Calculations on CaMgZn2Al (space group I-4m2) with SevenNet-l3i5 (machine-learned potential) (remark: without LO-TO splitting) yield a top optical phonon of 236 cm-1. With SevenNet-l3i5 (machine-learned potential), we obtain for FeCo2Ni2 (space group R-3m) (remark: without LO-TO splitting) a top optical phonon of 370 cm-1. Calculations on Ti2NbMo3 (space group Amm2) with PET-OMat-S (machine-learned potential) (remark: without LO-TO splitting) yield a top optical phonon of 267 cm-1. Calculations on MgZr3Rh4 (space group R-3m) with DFT (PBEsol) (remark: without LO-TO splitting) yield a top optical phonon of 275 cm-1. Calculations on BaCaCdSb2 (space group Cmc2_1) with DFT (PBEsol) (remark: without LO-TO splitting) yield a top optical phonon of 215 cm-1. Calculations on Ba2RhNi (space group R3m) with PET-OMat-S (machine-learned potential) (remark: without LO-TO splitting) yield a top optical phonon of 189 cm-1. Calculations on BaSrGe2 (space group Pmc21) with DFT (PBEsol) (remark: without LO-TO splitting) yield a top optical phonon of 196 cm-1. Calculations on Ba3Cu2O5 (space group Immm) with DFT (PBEsol) (remark: without LO-TO splitting) yield a top optical phonon of 481 cm-1. Calculations on Zr4NiAg (space group P4/mcc) with EAM (force field) (remark: without LO-TO splitting) yield a top optical phonon of 252 cm-1. Calculations on ZrNiSi (space group I4/mmm) with DFT (PBEsol) (remark: without LO-TO splitting) yield a top optical phonon of 387 cm-1. With EAM (force field), we obtain for Ti2MoNi (space group P4/mmm) (remark: without LO-TO splitting) a top optical phonon of 256 cm-1. Calculations on CdZn4SeTe4 (space group R3m) with PET-OMat-S+D3(BJ) (machine-learned potential) (remark: without LO-TO splitting) yield a top optical phonon of 220 cm-1. With DFT (PBEsol), we obtain for NbPtCu (space group P-6m2) (remark: without LO-TO splitting) a top optical phonon of 251 cm-1. Calculations on Fe2Ni3Cu (space group P4/mmm) with PET-OMat-S (machine-learned potential) (remark: without LO-TO splitting) yield a top optical phonon of 287 cm-1. Calculations on Ta6Ru7 (space group R-3m) with DFT (PBEsol) (remark: without LO-TO splitting) yield a top optical phonon of 298 cm-1. Calculations on W4C3 (space group R-3m) with PET-OMat-S (machine-learned potential) (remark: without LO-TO splitting) yield a top optical phonon of 720 cm-1. Calculations on SrAgTaS4 (space group P21/m) with DFT (PBEsol) (remark: without LO-TO splitting) yield a top optical phonon of 438 cm-1. Calculations on AgZnPS4 (space group I-4) with DFT (PBEsol) (remark: without LO-TO splitting) yield a top optical phonon of 526 cm-1. Calculations on Ag5Cu4 (space group Fmm2) with EAM (force field) (remark: without LO-TO splitting) yield a top optical phonon of 208 cm-1. Calculations on Rh2CoSe6 (space group C2/m) with MACE-MPA-0 (machine-learned potential) (remark: without LO-TO splitting) yield a top optical phonon of 215 cm-1. Calculations on ScFeAl2 (space group P4/mmm) with PET-OMat-S (machine-learned potential) (remark: doubtful: it relaxed to a cell whose proportions differ from the given one's by over 8%; without LO-TO splitting) yield a top optical phonon of 350 cm-1. With DFT (PBEsol), we obtain for MnFe3Ni (space group I4mm) (remark: without LO-TO splitting) a top optical phonon of 284 cm-1. With PET-OMat-S (machine-learned potential), we obtain for BaY2Ag3 (space group P4/mmm) (remark: without LO-TO splitting) a top optical phonon of 133 cm-1. With MACE-MPA-0 (machine-learned potential), we obtain for CsKNa2Te2 (space group P-3m1) (remark: without LO-TO splitting) a top optical phonon of 163 cm-1. Calculations on KInH (space group R-3m) with DFT (PBEsol) (remark: without LO-TO splitting) yield a top optical phonon of 1219 cm-1. Calculations on Au2Ag8Zn (space group C2/m) with PET-MAD-S 1.6 (machine-learned potential) (remark: without LO-TO splitting) yield a top optical phonon of 151 cm-1. With DFT (PBEsol), we obtain for HgSnSe (space group P3m1) (remark: without LO-TO splitting) a top optical phonon of 131 cm-1. With DFT (PBEsol), we obtain for Nb4SbSe8 (space group F-43m) (remark: without LO-TO splitting) a top optical phonon of 290 cm-1. With PET-MAD-S 1.6 (machine-learned potential), we obtain for ZrIrAs (space group P-6m2) (remark: without LO-TO splitting) a top optical phonon of 229 cm-1. With PET-OMat-S (machine-learned potential), we obtain for Sc2Co3Ga (space group P6_3/mmc) (remark: doubtful: it relaxed to a cell whose proportions differ from the given one's by over 8%; without LO-TO splitting) a top optical phonon of 292 cm-1. With PET-MAD-S 1.6 (machine-learned potential), we obtain for MgZn3Se3Te (space group R3m) (remark: without LO-TO splitting) a top optical phonon of 302 cm-1. Calculations on V4Fe4Ir5 (space group I4/m) with SevenNet-l3i5 (machine-learned potential) (remark: without LO-TO splitting) yield a top optical phonon of 285 cm-1.